Computed values

formula	space group	theory	result
MgPt2	#63	r²SCAN	spectral width of the indefinite-permittivity range 0.00 eV; mean imaginary dielectric constant ε₂ due to interband transitions at wavelengths of 800 to 2500 nm 41
CsLiTiSe3	Cmcm	r2SCAN with spin–orbit coupling	spin splitting of the valence band 0.00 meV; α (VB spin splitting) 0.00 eV Å; conduction-band spin splitting 0.00 meV; spin-splitting coefficient α for conduction electrons 0.00 eV Å
Cu3Se2F2	#14	r²SCAN	D(E_F) 0.14 per eV per atom
ZrCrSi2	#55	r²SCAN	average volume per atom 15.1 Å3/atom
Y2TiNi4Ge3	#115	r²SCAN	V_zz(Y) -3.94 ×10²¹ V/m²; η of the EFG at Y 0.49; V_zz(Ti) 0.98 ×10²¹ V/m²; η of the EFG at Ti 0.00; modulus of the titanium nuclear quadrupole coupling e²Qq/h 5.83 MHz; frequency of the uppermost Ti NQR line 1.25 MHz
RbAuTe	#51	r2SCAN+rVV10	average QTAIM charge of Rb 0.80 e; average QTAIM charge of Au -0.34 e; average QTAIM charge of Te -0.46 e
Sr2MnGaSe5	#36	r2SCAN+rVV10	volumetric mass density 5.14 g/cm³
CsAs2Te	#11	r2SCAN+rVV10	⟨V_Bader⟩(Cs) 38.9 Å3; ⟨V_Bader⟩(As) 26.8 Å3; ⟨V_Bader⟩(Te) 51.6 Å3
CaCu2In5	#71	r²SCAN	modulus of the copper nuclear quadrupole coupling e²Qq/h 6.54 MHz; frequency of the uppermost Cu NQR line 3.39 MHz
Zr2CSe	#160	r²SCAN	real relative permittivity (n² − k²) at 633 nm 4.1; dielectric loss factor ε″ at 633 nm wavelength 13
Ca6AuZn5	#65	r²SCAN	plasma frequency ω_p 5.10 eV; Fermi velocity v_F (rms) 6.30 ×10⁵ m/s; ρ·λ 12.9 ×10⁻¹⁶ Ω m²; smallest principal plasma frequency 4.74 eV; max. plasma freq. 5.50 eV; best-axis ρλ 11.4 ×10⁻¹⁶ Ω m²
Sr3Ni6Si2P4	#71	r²SCAN	spectral width of the indefinite-permittivity range 0.00 eV; mean imaginary dielectric constant ε₂ due to interband transitions at wavelengths of 800 to 2500 nm 30